Computed values

Crystal; Symmetry; System; Method; Electron band mass [m_e]
Ta2O5; C2/m; biaxially strained by +2% in the (100) plane; optB86b-vdW; 0.71
GaLuO3; C2/m; -; PBEsol; 0.34